{"compound": "WIr2Rh", "space_group": "Amm2, #38", "system": "Ag dopant on an Ir site (AgIr) (site 2 of 3), site fraction 1/16", "method": "DFT-PBEsol", "D(E) averaged from about 0.4 eV below to about 0.4 eV above EF [states/eV per atom]": 0.614}
{"compound": "Ag7AuSn", "space_group": "Imm2, #44", "method": "DFT (r2SCAN)", "D(E) averaged from about 0.4 eV below to about 0.4 eV above EF [states/eV per atom]": 0.257, "enthalpy of mixing ΔH_mix from the I4/mmm end members Au8Sn and Ag8Sn [meV atom⁻¹]": -23.49}
{"compound": "U3Ru2NiAl3", "space_group": "P31m, #157", "method": "DFT (LDA)", "D(E) averaged from about 0.4 eV below to about 0.4 eV above EF [states/eV per atom]": 1.861, "spin polarization around the Fermi energy [%]": 38.94, "max. atomic spin moment ms [μB]": 1.129}
{"compound": "La12AgAu2Zn6Al3", "space_group": "C2, #5", "method": "r²SCAN+SOC", "D(E) averaged from about 0.4 eV below to about 0.4 eV above EF [states/eV per atom]": 0.833}
{"compound": "WPt6Au", "space_group": "P4/mmm, #123", "system": "neutral W-on-Au antisite defect (WAu), 32-atom simulation cell", "method": "hybrid DFT (HSE06)", "D(E) averaged from about 0.4 eV below to about 0.4 eV above EF [states/eV per atom]": 0.463}
{"compound": "InAl3N3P", "space_group": "P3m1", "method": "DFT (LDA)", "D(E) averaged from about 0.4 eV below to about 0.4 eV above EF [states/eV per atom]": 0.070}
{"compound": "Ru2CoAl3", "space_group": "Fmmm, #69", "system": "Zn dopant on an Al site (ZnAl) (next to 2 Co and 6 Ru), site fraction 1/12", "method": "DFT-PBEsol", "D(E) averaged from about 0.4 eV below to about 0.4 eV above EF [states/eV per atom]": 0.766}
{"compound": "Pt5S3Se6Te", "space_group": "P3m1, #156", "method": "rVV10", "D(E) averaged from about 0.4 eV below to about 0.4 eV above EF [states/eV per atom]": 0.300}
{"compound": "Cr5Ge3C", "space_group": "P6_3/mcm, #193", "method": "DFT (LDA)", "D(E) averaged from about 0.4 eV below to about 0.4 eV above EF [states/eV per atom]": 1.101, "spin polarization around the Fermi energy [%]": -0.51, "max. atomic spin moment ms [μB]": 0.212}
{"compound": "Sc2TeS", "space_group": "P63/mmc", "system": "(11-20) surface, 7.6 Å film", "method": "HISS", "D(E) averaged from about 0.4 eV below to about 0.4 eV above EF [states/eV per atom]": 0.365}
{"compound": "TaNbN", "space_group": "P-3m1, #164", "method": "DFT (r2SCAN)", "D(E) averaged from about 0.4 eV below to about 0.4 eV above EF [states/eV per atom]": 0.431}
{"compound": "Sc3Zn9Al2", "space_group": "C2/m, #12", "system": "neutral Zn-on-Al antisite defect (ZnAl), 28-atom simulation cell", "method": "hybrid DFT (HSE06)", "D(E) averaged from about 0.4 eV below to about 0.4 eV above EF [states/eV per atom]": 0.340}
{"compound": "Ti6Ga2N", "space_group": "P4/mmm, #123", "system": "neutral Ga-on-Ti antisite defect (GaTi) (14-fold site), 36-atom simulation cell", "method": "AM05", "D(E) averaged from about 0.4 eV below to about 0.4 eV above EF [states/eV per atom]": 1.048}
{"compound": "LaScIn", "space_group": "P4/nmm", "system": "Zn substituting for In, 1 in 8", "method": "DFT-PBEsol", "D(E) averaged from about 0.4 eV below to about 0.4 eV above EF [states/eV per atom]": 1.287}
{"compound": "Ti2Al2Hf2C5", "space_group": "R-3m, #166", "system": "B dopant on a C site (BC) (5-fold site), site fraction 1/15", "method": "GAM", "D(E) averaged from about 0.4 eV below to about 0.4 eV above EF [states/eV per atom]": 0.190}
{"compound": "Sc3Zn7Ga2", "space_group": "C2/m", "method": "hybrid DFT (HSE06)", "D(E) averaged from about 0.4 eV below to about 0.4 eV above EF [states/eV per atom]": 0.476}
{"compound": "SrLa3Al8", "space_group": "P3m1, #156", "system": "Si dopant on an Al site (SiAl) (site 1 of 4), site fraction 1/24", "method": "DFT (r2SCAN)", "D(E) averaged from about 0.4 eV below to about 0.4 eV above EF [states/eV per atom]": 0.552}
{"compound": "Zr3Ti3SiAs2", "space_group": "P31m, #157", "method": "DFT (r2SCAN)", "D(E) averaged from about 0.4 eV below to about 0.4 eV above EF [states/eV per atom]": 0.522}
{"compound": "Ti8C6SbAs", "space_group": "P2/m, #10", "method": "DFT (r2SCAN)", "D(E) averaged from about 0.4 eV below to about 0.4 eV above EF [states/eV per atom]": 0.524, "enthalpy of mixing ΔH_mix from the R-3m end members Ti4C3As and Ti4C3Sb [meV atom⁻¹]": 13.22}
{"compound": "Y5Ir2Ga", "space_group": "Fmmm", "system": "Zn substituting for Ga, 1 in 4", "method": "hybrid DFT (HSE06)", "D(E) averaged from about 0.4 eV below to about 0.4 eV above EF [states/eV per atom]": 0.743}
{"compound": "keithconnite (Pd20Te7)", "system": "Cd dopant on a Pd site (CdPd) (site 3 of 4), site fraction 1/20", "method": "DFT (r2SCAN)", "D(E) averaged from about 0.4 eV below to about 0.4 eV above EF [states/eV per atom]": 0.425}
{"compound": "O3-type NaTiS2", "system": "neutral Ti vacancy (VTi), 28-atom simulation cell", "method": "DFT (r2SCAN)", "D(E) averaged from about 0.4 eV below to about 0.4 eV above EF [states/eV per atom]": 0.381}
{"compound": "Mn3Al9Ga", "space_group": "Cc, #9", "system": "far configuration", "method": "BEEF-vdW", "D(E) averaged from about 0.4 eV below to about 0.4 eV above EF [states/eV per atom]": 0.512, "spin polarization around the Fermi energy [%]": 1.40, "M_tot per cell [μB]": 7.737, "max. atomic spin moment ms [μB]": 1.528}
{"compound": "TaTi3C4", "space_group": "Cmmm", "method": "DFT-PBEsol", "D(E) averaged from about 0.4 eV below to about 0.4 eV above EF [states/eV per atom]": 0.235}
{"compound": "Ti3As", "space_group": "I-4", "system": "V substituting for Ti (next to 2 As and 10 Ti), 1 in 24", "method": "hybrid DFT (HSE06)", "D(E) averaged from about 0.4 eV below to about 0.4 eV above EF [states/eV per atom]": 0.498}
{"compound": "Ti2Mo4Si5", "space_group": "C2/c, #15", "method": "DFT (r2SCAN)", "D(E) averaged from about 0.4 eV below to about 0.4 eV above EF [states/eV per atom]": 0.581}
{"compound": "RhP3", "space_group": "Im-3", "system": "Ru substituting for Rh, 1 in 8", "method": "r²SCAN+rVV10", "D(E) averaged from about 0.4 eV below to about 0.4 eV above EF [states/eV per atom]": 0.113}
{"compound": "1T-PtSe2", "space_group": "P-3m1", "system": "Li substituting for Pt, 1 in 9", "method": "optPBE-vdW", "D(E) averaged from about 0.4 eV below to about 0.4 eV above EF [states/eV per atom]": 0.344}
{"compound": "AgInBi", "space_group": "F-43m, #216", "system": "neutral Ag vacancy (VAg), 24-atom simulation cell", "method": "MS-B86bl", "D(E) averaged from about 0.4 eV below to about 0.4 eV above EF [states/eV per atom]": 0.519}
{"compound": "Mg4La2AuAg", "space_group": "Amm2, #38", "system": "Al dopant on a Mg site (AlMg) (next to 2 Ag, 1 Au, 5 La and 4 Mg), site fraction 1/16", "method": "hybrid DFT (HSE06)", "D(E) averaged from about 0.4 eV below to about 0.4 eV above EF [states/eV per atom]": 0.503}
{"compound": "CrIr2Zn", "space_group": "P4/mmm, #123", "system": "neutral H at an interstitial site (H_{i}), 32-atom simulation cell", "method": "hybrid DFT (HSE06)", "D(E) averaged from about 0.4 eV below to about 0.4 eV above EF [states/eV per atom]": 0.451}
{"compound": "Ba4PdZn3", "space_group": "Pmm2, #25", "system": "Hg dopant on a Zn site (HgZn) (site 3 of 3), site fraction 1/12", "method": "hybrid DFT (HSE06)", "D(E) averaged from about 0.4 eV below to about 0.4 eV above EF [states/eV per atom]": 0.708}